Calculated properties

We ran r2SCAN+rVV10 on the band of the bend of OH bonded to Hf and Ta (mixed with the Ta-O stretch of OH bonded to Ta; bend of OH bonded to Ta; the higher in wavenumber of 2 such; 2 modes per cell) at the reacting site after the step Ta-O-H* + HfCl4 → Ta-O-HfCl3* + HCl (earlier: TaCl5 binds at O-H and loses Cl as HCl, then H2O replaces the grafted group's Cl with OH, releasing HCl (four times)) on α-cristobalite SiO2(101) with 4.9 single silanols per nm² (1.6 nm² cell) (remark: not checked against measurements; the product may have lower forms) and found that its IR band intensity per simulation cell (electric field along the surface normal) is 26 km/mol.

When the reaction cyclo[CH(SiI)CHCHCHCH]* → cyclo[CH(Si)CHCHCHCH]* + I* on Si-terminated Mo5Si3(110) is calculated with rev-vdW-DF2 (remark: the barrier may be far too high, as the path may not begin at the reactant's lowest pose), the d$_{TS}$(I-Si), breaking bond is 3.31 Å, the abs(ν$_{imag}$) at the TS, rigid slab is 26 cm⁻¹, the net QTAIM charge on the adsorbate in the transition state is -1.41 e and the ZPE(TS) − ZPE(reactant state) is 0.00 eV.